We ran PET-OMAD-S (machine-learned potential) on Pd3CuAgSb [Pm] and found that its energy relative to the composition-weighted average of Pd₃Ag₂Sb and Pd₃Cu₂Sb in their Cmmm forms is 12.48 meV/atom.